Computed values

[r²SCAN with half a core hole] a-InGaZnO₄ (cooling rate 270 K/ps), O atom (neighbours Ga at 1.79 Å (which has 4 O), Ga at 1.82 Å (4 O), In at 2.55 Å (4 O); 2.3 Å from the defect) at an O vacancy (charge 0; the missing O was bonded to 2 In and 1 Ga; nearest metals In at 1.0 Å, In at 2.2 Å, Ga at 2.9 Å, Ga at 3.4 Å and Zn at 3.7 Å), broadening width 1 eV, energies corrected to reproduce the experimental peak in ZnO (remark: not checked against measurements; a learned potential made the glass; the structure isn't a minimum in HSE06): X-ray absorption cross-section σ at O K-edge peak 1 of 4 = 1.01 Mb, oxygen K-edge photoabsorption cross section at peak 2 of 4 = 1.13 Mb, O K-edge XANES peak cross-section (peak 3 of 4) = 0.68 Mb, O K-edge XAS intensity at the top of peak 4 of 4 (as a cross section) = 0.60 Mb
[r²SCAN+rVV10] amorphous SiO₂ surface model (OH coverage = 4.1 nm⁻²), band of the Si-O stretch of OH bonded to Si (mixed with the motion of the slab's own bonds; bend of OH bonded to Si; the lower in wavenumber of 2 such; one mode per cell) at the reacting site after the step O-H* + SiH3(NiPr2) → O-SiH3* + HNiPr2, cell area 1.5 nm² (remark: not checked against measurements; one small patch, and a learned potential made the glass; the product may have lower forms): IR intensity per cell with the field normal to the surface = 3.1 km/mol